- tungsten carbide (WC) (P-6m2), freestanding nanowire (growth direction [2-1-10], diameter 1.86 nm), W38C38 per period, 76 atoms in total: r2SCAN (remark: magnetic here, unlike the bulk, perhaps spuriously) N(EF) 0.286 states/(eV atom)
- SiH2I2* scission to SiH2I* + I* over Ni-terminated δ-phase Ni2Si (100) (lattice axes b < a < c) carrying 5.7 preadsorbed CO per nm², simulation cell of 1.05 nm² in the surface plane: harmonic transition-state theory on rev-vdW-DF2 (remark: this method missed its lab check on clean surfaces' barriers; the layer rearranges into a higher form than its reference, and a lower one may exist; it may split as it lands) log10 of the forward rate coefficient in s⁻¹ at 200 °C 7.4, log10 of the forward rate coefficient in s⁻¹ at 300 °C 8.3, log10 of the forward rate coefficient in s⁻¹ at 400 °C 9.0
- gas-phase dissociation Ti(NH2)3(NMe2) → Ti(NH2)2(NMe2) + NH2: CCSD(T)//ωB97X-D3(BJ) (remark: not checked against measurements) 0 K bond dissociation energy 3.86 eV
- bixbyite In2O3, Ga_In–Al_In center, charge +1, spin 1/2, on the In site with 6 O at a mean 2.18 Å and the In site with 6 O at a mean 2.19 Å, about C1 symmetry, nucleus: O with 1 Al at 1.96 Å and 2 In at 2.22 to 2.35 Å, with the most spin: HSE06 isotropic part of the ¹⁷O hyperfine tensor -48.9 MHz, ¹⁷O anisotropic hfi parameter (A∥ − a)/2 -122 MHz, ¹⁷O quadrupole coupling constant -12.9 MHz, η 0.13, integrated spin magnetization in the atom's Voronoi volume 0.807 electrons, l = 0 projected spin population in the atom's PAW sphere 0.012 electrons
- lateral F diffusion within the coincidence-lattice interface of Ir(111) on N-terminated TiN(111), surface cell ratio 16:13, misorientation 13.9°, ε1 = 0.8% and ε2 = 0.8% in TiN: RPBE (remark: the same calculation in r2SCAN missed its lab check; an idealized interface) E_seg relative to the most stable bulk Ir site (negative = bound) -3.42 eV
- GaN(10-10), with one NH2 on each top Ga and one H on each top N, etch step *Ga + *NH2 + HF(g) + NH3(g) → *Ga-F + NH3(g) + NH3(g) (HF turning NH2 into NH3, with NH3 as the proton's relay), 0.99 nm² cell: rev-vdW-DF2//r²SCAN+rVV10 (remark: not checked against measurements; a barrierless path may exist; a higher saddle may lie on the way; the saddle covers only a later part of the step) activation energy relative to an intermediate 0.47 eV, saddle-point energy relative to the separated-reactant asymptote -1.00 eV, max(E_later − E_earlier) over all pairs of states on the reaction pathway, desorption included 0.57 eV
- tantalum nitride (TaN) (P-62m), Ge_N: RPBE on r²SCAN geometries (remark: not checked against measurements; may not be converged with the cell's size) defect formation energy of dissolved Ge, chemical potentials set by bulk Ge and N2 6.43 eV
- intermediate of the gas-phase ligand exchange Nb((CH3)3CN)(N(CH3)2)3 + SiH2I2 → Nb((CH3)3CN)(N(CH3)2)2I + SiH2IN(CH3)2, singlet spin state, old bonds retained alongside the new: r²SCAN-D4//ωB97X-D3(BJ) (remark: not checked against measurements) H_rel (298 K, separated reactants as zero) -37.5 kJ mol⁻¹
- surface step Ti(CH3)Cl3* + H* → TiCl3* + CH4* on the Si-terminated (111) surface of C54 TiSi2 with 17.6 pre-adsorbed H per nm², simulation cell of 1.36 nm² in the surface plane: RPBE//rev-vdW-DF2 (remark: the layer has a lower arrangement that the search missed; the barrier may be far too high, as the path may not begin at the reactant's lowest pose; the surface itself rearranges; the layer rearranges into a higher form than its reference, and a lower one may exist; the search may have missed a lower arrangement of the layer; may include a further rebuilding of the surface) ΔEa,app (covered − clean), with gas-phase reference states 1.07 eV
- hydroxylated MgO(111) surface (13.1 bridging OH per nm²) after adsorption of 4.4 HCl per nm², lateral cell area of 0.92 nm²: r²SCAN+rVV10 (remark: a rebuilt layer, which a real surface needn't reach) energy of the highest occupied electronic state in the slab's upper half, with the vacuum level at zero -7.17 eV
- A-La2O3, O_i–Ge_La center, charge +2, spin 1/2, about C1 symmetry, nucleus: La with 8 O at 2.31 to 3.20 Å, 2.58 Å from the atom with the most spin: r²SCAN on HSE06 geometries (remark: the isotropic part lacks core polarization) A_iso(¹³⁹La) -9.55 MHz, anisotropic ¹³⁹La hyperfine coupling constant b (A∥ = a + 2b) 1.95 MHz
- O-vacancy defect near the Hf0.5Zr0.5O2(100) (orthorhombic)/Al2O3 (amorphous) interface, at a depth of 2.9 Å in amorphous Al2O3 from interface 2, 3-fold coordinated by Al: r2SCAN (remark: one site in one model; one charge is only metastable; the glass itself may hold the carrier; a lower structure may be missing; the same calculation in HSE06 missed its lab check) (+2/+1) charge transition level above the VBM of orthorhombic Hf0.5Zr0.5O2 4.86 eV
- wurtzite AlN, V_Al–Ga_Al center, spin-polarized, total moment 2 μB at charge state -1 and 1 μB at charge state -2: DD-r²SCAN (remark: such values missed their lab check) Franck–Condon shift dFC in charge state -1, from the geometry of charge state -2 0.79 eV, Huang–Rhys factor in charge state -1, starting from the geometry of charge state -2 12, ħΩ (charge -1, -1/-2 configuration coordinate) 57 meV, Franck–Condon shift dFC in charge state -2, from the geometry of charge state -1 0.84 eV, Huang–Rhys factor in charge state -2, starting from the geometry of charge state -1 12, ħΩ (charge -2, -1/-2 configuration coordinate) 61 meV
- fluorine-passivated Si(111) surface with one F per outermost Si atom, surface F atom (bonded to Al of the adsorbate; level with the adsorbate-free surface's top heavy atom) beside reacted AlMe2Cl (turned into C2H6AlClF (with F from the slab, on Si)), θ = 0.87 nm⁻²: r²SCAN on r²SCAN+rVV10 geometries (remark: an idealized termination; other products may be lower) ground-state q_Bader(F) -0.88 e, F Bader charge (core-hole state, incl. hole charge) -0.07 e
- indium aluminum phosphide (InAlP2) (P-4m2), O_i, Δμi = 0 for all elements, relative to the elemental phases: HSE06 (remark: a lower state may be missing; not checked against measurements) defect formation energy at mid-gap -2.04 eV, favoured charge state with the Fermi energy at the middle of the band gap 0.00 e, E_form at the VBM (q = 0) -2.04 eV, E_form at the VBM (q = -2) 1.46 eV
- Al vacancy near the Si3N4/Al0.25Ga0.75N interface, polar faces of Al0.25Ga0.75N, 5.8 Å into the Al0.25Ga0.75N from interface 1, the metal face, (0001), of Al0.25Ga0.75N against Si3N4, site bonded to 4 N: TASK (remark: one site in one model; the defect moves or rebonds away from this site; the same calculation in HSE06 missed its lab check) thermodynamic charge-state transition energy (+3/0) from the valence band top of Al0.25Ga0.75N 0.32 eV
- H_i near HfO2/In-terminated InAs(001), 1.8 Å into the InAs from interface 1, the upper cation-terminated (001) face of InAs against HfO2, bonded to 1 O at charge +1, bonded to 1 In at charge -1: r2SCAN (remark: one site in one model; one charge is only metastable; its depth differs with its charge; the same calculation in HSE06 missed its lab check) thermodynamic charge-state transition energy (+1/0) from the valence band top of InAs 2.12 eV, thermodynamic charge-state transition energy (+1/-1) from the valence band top of InAs 1.04 eV
- titanium nitride (Ti2N) (P42/mnm), La_Ti: r2SCAN (remark: not checked against measurements) La impurity formation energy, referenced to bulk La and bulk Ti 4.42 eV
- aqueous equilibrium [Ga(C6H4O2)2(H2O)]⁻ + C6H4O2²⁻ ⇌ [Ga(C6H4O2)3]³⁻ + H2O, ligand, in any protonation state: catecholate: ωB97M-V/SMD//B3LYP-D4 with no outer waters (remark: this method missed its lab check; the method's mean absolute error on like measurements is 9.3 log units) log K for binding at 25 °C 20.7, standard molar Gibbs energy of reaction at 25 °C -118.0 kJ mol⁻¹
- rutile SnO2 (P42/mnm), Zn on Sn's site, charge 0, spin 1, about C2v symmetry, nucleus: Zn with 4 O at 1.98 to 2.08 Å, part of the defect, 2.32 Å from the atom with the most spin: DD-PBE0 on HSE06 geometries (remark: a lower, rearranged state exists; the isotropic part lacks core polarization) ⁶⁷Zn Fermi contact parameter a -3.96 MHz, Zn-67 anisotropic HFCC A_dip (A∥ = A_iso + 2A_dip) 0.12 MHz
- substitutional Sc on one Al site 2.9 Å below the Al-terminated NiAl(100) surface: rev-vdW-DF2 (remark: this method missed its lab check on pure metals; the clean slab may be magnetic) E_f(Sc_Al) with respect to solid Sc and Al 0.27 eV
- short-circuited Ru(0001)/Hf0.5Zr0.5O2(111)/Ru(0001) capacitor with a polar Pca2_1 film, 6 cation planes thick, ordered alloy, hcp Ru strained to fit the film, abrupt single-domain model, polarization counted from cubic fluorite, with Nb in place of the metal of the electrode's first plane at its top interface, polarized away from the top interface, at the interface that the polarization points away from: r²SCAN+rVV10 (remark: not checked against measurements) interface distance d from the film's terminal cations to the electrode's first atomic layer 2.87 angstrom, rumpling of the electrode's first atomic plane 0.43 angstrom, total Bader charge in the interface-side half of the electrode slab 3.92 e/nm², average Bader charge of the film's outermost O atoms -1.37 e, z(outermost O) − z(outermost cations) in the film (z pointing outward) 1.30 angstrom
- niobium silicide (NbSi2) (P6222), Ga impurity, element-rich limits at μi = μi(pure element) or where a vacancy formation energy reaches zero, other compounds neglected: RPBE on r²SCAN geometries (remark: the same calculation in r2SCAN missed its lab check) Nb-rich equilibrium activation enthalpy of diffusion via V_Si, with its most stable site as the zero of energy 2.19 eV, equilibrium activation energy for diffusion by the Si vacancy mechanism, relative to its most stable site (Si-rich limit) 2.98 eV
- gaseous Pt(C9H12F6NO2)2 (C9H12F6NO2 has SMILES COCCN=C(C)CC([O-])(C(F)(F)F)C(F)(F)F), from the crystal with space group P-1, 1 formula unit per primitive cell, hypothetical packing copied from the Pd analogue: rev-vdW-DF2 total dipole moment 0.00 D, lowest vibrational frequency in the harmonic approximation 15 cm-1, mean r(Pt–O) 2.030 angstrom, mean r(Pt–N) 2.021 angstrom